Computed values

When Mg on Al's site next to a vacancy of Al in wurtzite AlN in P63mc (charge -1, spin 3/2, about Cs symmetry, nucleus: N with 3 Al at 1.86 to 1.89 Å, 3.49 Å from the atom with the most spin, mean of 2 alike) is calculated with PBEsol on HSE06 geometries, the a_iso(¹⁴N) is 7.07 MHz, the ¹⁴N anisotropic hyperfine constant b (A∥ = a + 2b) is 9.64 MHz, the quadrupolar coupling constant CQ for nitrogen-14 is 4.15 MHz and the Voronoi spin population of the atom is 0.647 electrons.
We ran HSE06 on an oxygen–lithium defect pair (O_N–Li_Ga) in wurtzite GaN (charge +1, spin 1, about C1 symmetry, nucleus: N with 3 Ga at 1.95 Å and 1 Li at 2.31 Å, with the most spin, mean of 2 alike) and found that its a_iso(¹⁴N) is 12.7 MHz, its ¹⁴N anisotropic hyperfine constant b (A∥ = a + 2b) is 17.4 MHz, its quadrupolar coupling constant CQ for nitrogen-14 is 4.37 MHz, its η is 0.03, its Voronoi spin population of the atom is 0.755 electrons and its atomic s spin population ρs (PAW sphere) is 0.019 electrons.
When a hydrogen–carbon defect pair (Hᵢ–C_N) in h-BN (at the measured lattice, charge -1, spin 1/2, about C3v symmetry, nucleus: N with 3 B at 1.43 to 1.48 Å, 2.3 Å from the atom with the most spin, mean of 3 alike) is calculated with r2SCAN on HSE06 geometries (remark: this charge is never the stable one; in a test radical the isotropic part was over 25% off the all-electron value), the a_iso(¹⁴N) is 4.79 MHz and the ¹⁴N anisotropic hyperfine constant b (A∥ = a + 2b) is 0.92 MHz.